Formula; Symmetry; System; Method; Remark; Result
ordered Ta1.6Nb0.4C; P-1; neutral vacancy on the Ta sublattice (site 2 of 4), simulation box of 30 atoms; PBEsol; -; electronic DOS in a window of about ±0.4 eV centered on the Fermi energy 0.455 states/eV per atom
Hf6CoSe2; P31m; Br substituting for Se, 1 in 6; HSE06; -; electronic DOS in a window of about ±0.4 eV centered on the Fermi energy 0.477 states/eV per atom
Al2TiLa3O9; Cmmm; -; r2SCAN+D3(BJ)-ATM; -; "electronic DOS in a window of about ±0.4 eV centered on the Fermi energy 0.188 states/eV per atom; spin polarization ratio near the Fermi energy 58.14 %; maximum site-projected spin moment 0.585 μB"
MoTiSi3C5; P3m1; Mo-site vanadium, 1 out of 4; r²SCAN; -; electronic DOS in a window of about ±0.4 eV centered on the Fermi energy 0.272 states/eV per atom
L12 TiIr3; Pm-3m; Ta substituting for Ti, 1 in 8; PBEsol; -; electronic DOS in a window of about ±0.4 eV centered on the Fermi energy 0.681 states/eV per atom
CaMn2As2; P-3m1; -; PBEsol; -; "electronic DOS in a window of about ±0.4 eV centered on the Fermi energy 0.496 states/eV per atom; maximum site-projected spin moment 3.301 μB"
WNbS4; R3m; -; vdW-DF3-opt2; -; electronic DOS in a window of about ±0.4 eV centered on the Fermi energy 0.368 states/eV per atom
CdCu4Yb; F-43m; neutral H interstitial defect, simulation box of 24 atoms; LDA; doubtful; electronic DOS in a window of about ±0.4 eV centered on the Fermi energy 0.434 states/eV per atom
Al6CuRu7; P4/mmm; Al-site Ge (site 2 of 3), 8.33% Ge-doped; PBEsol; -; electronic DOS in a window of about ±0.4 eV centered on the Fermi energy 0.841 states/eV per atom
Sc2La2Ge2N; I4/mmm; neutral Ge-on-Sc antisite defect, simulation box of 35 atoms; r²SCAN; -; electronic DOS in a window of about ±0.4 eV centered on the Fermi energy 0.553 states/eV per atom
Nb2Ta6CN3; P2/m; Nb-site W, 1 out of 4; MS-PBEl; -; electronic DOS in a window of about ±0.4 eV centered on the Fermi energy 0.396 states/eV per atom
Pt8Mn; I4/mmm; Pt-site Co (next to 1 Mn and 11 Pt), 1 out of 24; r²SCAN; -; "electronic DOS in a window of about ±0.4 eV centered on the Fermi energy 0.953 states/eV per atom; spin polarization ratio near the Fermi energy 13.57 %; maximum site-projected spin moment 4.102 μB"